Calculated properties

Q: What does r2SCAN give for vacant O site near the boundary between non-crystalline SiO2 and non-crystalline InGaZnO4 (model 2) (2.1 Å into the amorphous InGaZnO4 from interface 2) (remark: one site in one model; one charge is only metastable; the glass itself may hold the carrier; a lower structure may be missing; the same calculation in HSE06 missed its lab check)?
A: The (+2/0) charge transition level above the VBM of amorphous InGaZnO4 is 2.45 eV.

Q: What does TASK give for C_O near the a-Al2O3/a-InGaZnO4 interface (1.2 Å into the amorphous InGaZnO4 from interface 1) (remark: one site in one model; one charge is only metastable; the glass itself may hold the carrier; includes a wider rearrangement of the stack; its depth differs with its charge; the same calculation in HSE06 missed its lab check)?
A: The (0/-1) charge transition level above the VBM of amorphous InGaZnO4 is 3.20 eV and the (0/-2) charge transition level above the VBM of amorphous InGaZnO4 is 3.12 eV.